Crystal, Space group, Method, Result
zinc manganese telluride Zn₂MnTe₃, "Cc, No. 9", r2SCAN+rVV10, "electron DOS effective mass 1.8 mₑ; conduction-band effective DOS at 300 K 6.1e+19 cm⁻³; gap to the next-higher conduction band in the same spin channel 0.02 eV; effective hole mass 0.98 mₑ; m*_DOS,h 2.1 mₑ; VB effective density of states at 300 K 7.5e+19 cm⁻³"
Ca₁₀(O₂)(PO₄)₆, "P3̄, No. 147", DFT-r2SCAN, "electron DOS effective mass 2.5 mₑ; conduction-band effective DOS at 300 K 1e+20 cm⁻³; CB1–CB2 separation 2.19 eV; m*_DOS,h 25 mₑ; VB effective density of states at 300 K 3.2e+21 cm⁻³; energy separation between the two highest valence bands 0.00 eV"
barium vanadium oxide BaV₆O₁₁, "Cmcm, No. 63", r2SCAN+U, "electron DOS effective mass 5.9 mₑ; conduction-band effective DOS at 300 K 3.6e+20 cm⁻³; gap to the next-higher conduction band in the same spin channel 0.00 eV; spin splitting between the conduction band edges 0.75 eV; effective hole mass 4.4 mₑ; m*_DOS,h 3.3 mₑ"
K5FeO4, Pbca, r2SCAN+U, "electron DOS effective mass 0.53 mₑ; conduction-band effective DOS at 300 K 9.8e+18 cm⁻³; gap to the next-higher conduction band in the same spin channel 0.15 eV; effective hole mass 41 mₑ; m*_DOS,h 20 mₑ; VB effective density of states at 300 K 2.3e+21 cm⁻³"
C31H26N2O4S2, P1, r2SCAN+rVV10, "electron DOS effective mass 7.9 mₑ; conduction-band effective DOS at 300 K 5.6e+20 cm⁻³; CB1–CB2 separation 0.74 eV; effective hole mass 37 mₑ; m*_DOS,h 12 mₑ; VB effective density of states at 300 K 1.1e+21 cm⁻³"
BaEuAg2Te2F2, P4mm, DFT-r2SCAN, "electron DOS effective mass 0.18 mₑ; conduction-band effective DOS at 300 K 1.8e+18 cm⁻³; gap to the next-higher conduction band in the same spin channel 0.64 eV; spin splitting between the conduction band edges 0.18 eV; m*_DOS,h 30 mₑ; VB effective density of states at 300 K 4e+21 cm⁻³"
C₁₁H₁₁ClN₂O, "P2₁, No. 4", r2SCAN+rVV10, "electron DOS effective mass 12 mₑ; conduction-band effective DOS at 300 K 1e+21 cm⁻³; CB1–CB2 separation 0.00 eV; effective hole mass 10 mₑ; m*_DOS,h 8.5 mₑ; VB effective density of states at 300 K 6.3e+20 cm⁻³"
radium bismuth iron oxide Ra₂BiFeO₆, "Fm3̄m, No. 225", r2SCAN+U, "electron DOS effective mass 0.20 mₑ; conduction-band effective DOS at 300 K 2.2e+18 cm⁻³; gap to the next-higher conduction band in the same spin channel 1.50 eV; effective hole mass 0.71 mₑ; m*_DOS,h 1.8 mₑ; VB effective density of states at 300 K 6e+19 cm⁻³"
AlTe, R-3m, r2SCAN+rVV10, "electron DOS effective mass 1.4 mₑ; conduction-band effective DOS at 300 K 4.1e+19 cm⁻³; CB1–CB2 separation 0.44 eV; effective hole mass 0.40 mₑ; m*_DOS,h 0.66 mₑ; VB effective density of states at 300 K 1.3e+19 cm⁻³"
Bi₄GeS₇, "P3̄m1, No. 164", r2SCAN+rVV10, "electron DOS effective mass 0.45 mₑ; conduction-band effective DOS at 300 K 7.7e+18 cm⁻³; CB1–CB2 separation 0.06 eV; effective hole mass 0.98 mₑ; m*_DOS,h 2.9 mₑ; VB effective density of states at 300 K 1.2e+20 cm⁻³"
Ba2CaCr2F14, P2/c, r2SCAN+U, "electron DOS effective mass 21 mₑ; conduction-band effective DOS at 300 K 2.3e+21 cm⁻³; gap to the next-higher conduction band in the same spin channel 0.00 eV; spin splitting between the conduction band edges 1.48 eV; effective hole mass 14 mₑ; m*_DOS,h 8.3 mₑ"
TiV2Se4, Fdd2, DFT-r2SCAN, "electron DOS effective mass 3.3 mₑ; conduction-band effective DOS at 300 K 1.5e+20 cm⁻³; gap to the next-higher conduction band in the same spin channel 0.04 eV; effective hole mass 2.3 mₑ; m*_DOS,h 4.6 mₑ; VB effective density of states at 300 K 2.5e+20 cm⁻³"